DFT results

Q: What does PBEsol give for a Fe8Pt(100) slab (I4/mmm) (film thickness 8.6 Å)?
A: The E_surf is 2.79 J/m2.

Task: estimate the HSE06 result for a LiNbO2(11-20) slab (R3m) (film thickness 10.1 Å).
Answer: E_surf 2.37 J/m2

Q: What does PBEsol give for a Cd2ZnS2Te(100) slab (Imm2) (film thickness 4.1 Å)?
A: The E_surf is 0.29 J/m2.

Q: What does LDA give for a WCr(110) slab (Pm-3m) (film thickness 10.6 Å) (remark: doubtful: it includes the strain energy of another functional's geometry)?
A: The E_surf is 3.65 J/m2.

Task: estimate the r2SCAN+D3(BJ) result for a BaMg3La2(101) slab (P4/mmm) (film thickness 11.4 Å) (remark: doubtful: it includes the strain energy of another functional's geometry).
Answer: E_surf 0.89 J/m2

Task: estimate the PBEsol result for a VMo(110) slab (Pm-3m) (film thickness 8.6 Å).
Answer: E_surf 2.96 J/m2

Task: estimate the MACE-MPA-0 (machine-learned potential) result for a Ga4BNP4(010) slab (Cm) (film thickness 5.4 Å).
Answer: E_surf 0.60 J/m2

Q: What does r²SCAN give for a BaIrP(001) slab (Cmce) (film thickness 15.4 Å)?
A: The E_surf is 1.42 J/m2.

Q: What does HSE06 give for an YSeF(100) slab (P4/nmm) (film thickness 11.5 Å)?
A: The E_surf is 0.65 J/m2.

Q: What does r²SCAN give for a HgZnS2(010) slab (Pmn21) (film thickness 8.0 Å)?
A: The E_surf is 0.28 J/m2.

Q: What does PET-MAD-S 1.6 (machine-learned potential) give for a Zr2InN(11-20) slab (R-3m) (film thickness 4.9 Å)?
A: The E_surf is 1.83 J/m2.

Q: What does r2SCAN+rVV10 give for a half-Heusler ZrNiBi(110) slab (film thickness 8.8 Å)?
A: The E_surf is 1.11 J/m2.

Task: estimate the r2SCAN+D3(BJ)-ATM result for a NaScGe2O6(001) slab (C2/c) (film thickness 8.0 Å).
Answer: E_surf 1.42 J/m2

Task: estimate the PBEsol result for a SrAuAs(11-20) slab (P-6m2) (film thickness 6.6 Å).
Answer: E_surf 0.85 J/m2

Task: estimate the HSE06 result for the (110) surface of NbW2Mo4 (I4mm) (11.1 Å film) (remark: doubtful: it includes the strain energy of another functional's geometry).
Answer: E_surf 3.34 J/m2

Q: What does PBEsol give for a CuCo2As2O8(001) slab (P-1) (film thickness 18.7 Å)?
A: The E_surf is 0.32 J/m2.

Task: estimate the r2SCAN+SOC result for the (100) surface of PtPd3Ag2 (P21/m) (7.9 Å film) (remark: doubtful: it includes the strain energy of another functional's geometry).
Answer: E_surf 1.60 J/m2

Q: What does r²SCAN give for the (100) surface of TaRh2 (Cmmm) (3.9 Å film)?
A: The E_surf is 2.67 J/m2.

Task: estimate the EAM (force field) result for a Zr4CoPt(100) slab (I422) (film thickness 13.0 Å).
Answer: E_surf 1.73 J/m2

Q: What does HSE06 give for a HfZrCS(11-20) slab (R3m) (film thickness 10.1 Å) (remark: doubtful: it includes the strain energy of another functional's geometry)?
A: The E_surf is 2.49 J/m2.

Task: estimate the PET-OMat-S (machine-learned potential) result for the (11-20) surface of NaZr2AsTe2 (R-3m) (4.0 Å film).
Answer: E_surf 0.52 J/m2

Q: What does r²SCAN give for a TaNbP2(010) slab (Pc) (film thickness 9.4 Å)?
A: The E_surf is 2.39 J/m2.

Q: What does MS-PBEl give for a BeHgS2(11-20) slab (R3m) (film thickness 3.7 Å) (remark: doubtful: it includes the strain energy of another functional's geometry)?
A: The E_surf is -0.01 J/m2.

Q: What does LDA give for a CuAlGe(110) slab (F-43m) (film thickness 10.1 Å) (remark: doubtful: it includes the strain energy of another functional's geometry)?
A: The E_surf is 1.23 J/m2.